Simulation summary

1. C9H5N in P-1, no. 2, +3% biaxial strain in the (010) plane: vdW-DF-cx (remark: doubtful: the cell may not be fully relaxed) theoretical smallest direct gap 2.936 eV
2. γ-TaNO, +2.25% shear strain between [100] and [010]: DFT (r2SCAN) mean distance to the nearest neighbour 1.946 Å, shortest distance from O to its first shell of neighbours 1.915 Å, longest distance from O to its first shell of neighbours 1.982 Å
3. lanthanum cobalt germanide La2Co2Ge in R-3m, no. 166: RPA@r2SCAN formation energy -0.2 eV/atom
4. Cd3Mg2S4Se in Imm2, no. 44: PET-OMAD-S (machine-learned potential) volume 24 Å³/atom
5. Fe6PtPd intermetallic in Cm, no. 8: MACE-MPA-0 (machine-learned potential) formation energy 0.0 eV/atom
6. ordered Sr0.5Ca0.5O in P-3m1, no. 164, P-3m1 order with 38% unlike pairs: AM05 theoretical band gap 3.1 eV
7. ZrTeS2 in Pm: rev-vdW-DF2 formation energy -1.1 eV/atom
8. VZrS3Se in Pm, no. 6, -1.5% uniaxial strain along [010]: HISS (remark: doubtful: the run may have ended in a false, metastable or unconverged electronic or spin state) largest spin moment on one atom 1.726 μB